compound; symmetry; system; functional; remark; result
PtNiAl2; P4/mmm; +1.12% shear strain between [010] and [001]; r2SCAN meta-GGA; -; "average DOS within approximately ±0.2 eV of the Fermi level 0.363 states/eV per atom; mean carrier speed at the Fermi energy 7.925 10⁵ m/s; energy difference ΔE with respect to the unstrained lattice 0.567 meV per atom; τ 1.224 GPa"
InAs; P4/mmm; -; SCAN; doubtful; "average DOS within approximately ±0.2 eV of the Fermi level 0.423 states/eV per atom; mean carrier speed at the Fermi energy 12.32 10⁵ m/s"
WFe2Al; Fm-3m; -; DFT (PBE); not the ground state; "average DOS within approximately ±0.2 eV of the Fermi level 0.794 states/eV per atom; mean carrier speed at the Fermi energy 1.831 10⁵ m/s; spin polarization around the Fermi energy 89.76 %; max. atomic spin moment ms 0.533 Bohr magnetons"
fluorite-type CoSi2; Fm-3m; at 6 GPa; DFT (PBEsol); -; "average DOS within approximately ±0.2 eV of the Fermi level 0.328 states/eV per atom; mean carrier speed at the Fermi energy 7.720 10⁵ m/s"
MoPtTe4; P2/m; -; r2SCAN meta-GGA; -; average DOS within approximately ±0.2 eV of the Fermi level 0.609 states/eV per atom
NbW5; Cmmm; at 3 GPa; r2SCAN meta-GGA; -; average DOS within approximately ±0.2 eV of the Fermi level 0.387 states/eV per atom
Zr2Au2In; P4/mbm; -; WC; -; average DOS within approximately ±0.2 eV of the Fermi level 0.620 states/eV per atom
LiBOTe; Pmm2; -; DFT (PBEsol); -; "average DOS within approximately ±0.2 eV of the Fermi level 0.212 states/eV per atom; mean carrier speed at the Fermi energy 8.220 10⁵ m/s"
VMoN2; P4/mmm; -; DFT (PBE); -; "average DOS within approximately ±0.2 eV of the Fermi level 0.796 states/eV per atom; mean carrier speed at the Fermi energy 3.863 10⁵ m/s; spin polarization around the Fermi energy 15.60 %; max. atomic spin moment ms 0.549 Bohr magnetons"
LaAuCdCu; F-43m; -; DFT (PBEsol); -; "average DOS within approximately ±0.2 eV of the Fermi level 0.879 states/eV per atom; mean carrier speed at the Fermi energy 4.563 10⁵ m/s"
TiVC2; R-3m; -; TPSS; -; "average DOS within approximately ±0.2 eV of the Fermi level 0.414 states/eV per atom; mean carrier speed at the Fermi energy 4.134 10⁵ m/s"
SrMgVO4; I4mm; -; r2SCAN meta-GGA; -; "average DOS within approximately ±0.2 eV of the Fermi level 0.287 states/eV per atom; spin polarization around the Fermi energy 95.91 %; max. atomic spin moment ms 0.767 Bohr magnetons"
CdHgSe2; P4/mmm; started as P4/mmm; r2SCAN meta-GGA; -; "average DOS within approximately ±0.2 eV of the Fermi level 0.297 states/eV per atom; mean carrier speed at the Fermi energy 5.398 10⁵ m/s"
LuTe; Fm-3m; on the lattice of LaTe; DFT (PBE); -; "average DOS within approximately ±0.2 eV of the Fermi level 0.951 states/eV per atom; mean carrier speed at the Fermi energy 5.790 10⁵ m/s"
MgIr2Al; Fm-3m; -; PW91; -; "average DOS within approximately ±0.2 eV of the Fermi level 0.279 states/eV per atom; mean carrier speed at the Fermi energy 9.520 10⁵ m/s"
Cs2Sn2PtS4; Fmmm; -; SCAN; -; average DOS within approximately ±0.2 eV of the Fermi level 0.597 states/eV per atom
GeSSe; P-3m1; -; PBE+D3(BJ); -; "average DOS within approximately ±0.2 eV of the Fermi level 0.200 states/eV per atom; Voigt–Reuss–Hill shear modulus 20.70 GPa; Young's modulus (Voigt–Reuss–Hill average) 52.77 GPa; elastic constant C11 122.3 GPa; elastic constant C12 48.55 GPa; elastic constant C13 15.00 GPa"
NbZrTaSe6; P3m1; -; r2SCAN meta-GGA; -; average DOS within approximately ±0.2 eV of the Fermi level 0.331 states/eV per atom
AgGaO2; R3m; -; DFT-LDA; doubtful; average DOS within approximately ±0.2 eV of the Fermi level 0.186 states/eV per atom
rock-salt TiN; Fm-3m; -3% biaxial strain in the (001) plane; revPBE; -; "average DOS within approximately ±0.2 eV of the Fermi level 0.398 states/eV per atom; mean carrier speed at the Fermi energy 7.325 10⁵ m/s"
O3-NaVS2; -; -; DFT (PBEsol); not the ground state; "average DOS within approximately ±0.2 eV of the Fermi level 1.050 states/eV per atom; mean carrier speed at the Fermi energy 0.822 10⁵ m/s; max. atomic spin moment ms 1.828 Bohr magnetons"
ZrCrN2; P4/mmm; -; DFT (PBEsol); -; "average DOS within approximately ±0.2 eV of the Fermi level 0.374 states/eV per atom; mean carrier speed at the Fermi energy 5.443 10⁵ m/s; spin polarization around the Fermi energy 30.05 %; max. atomic spin moment ms 2.510 Bohr magnetons"
Sr2CuO2Br2; I4/mmm; -2.4% biaxial strain in the (100) plane; PBE+D3(BJ); -; "average DOS within approximately ±0.2 eV of the Fermi level 0.132 states/eV per atom; energy difference ΔE with respect to the unstrained lattice 6.586 meV per atom; mean in-plane normal stress in the tension-positive convention -2.184 GPa"
CuSn3O4; P4mm; +0.8% biaxial strain in the (001) plane; r2SCAN+D3(BJ); -; "average DOS within approximately ±0.2 eV of the Fermi level 0.202 states/eV per atom; energy difference ΔE with respect to the unstrained lattice 1.307 meV per atom; mean in-plane normal stress in the tension-positive convention 1.738 GPa"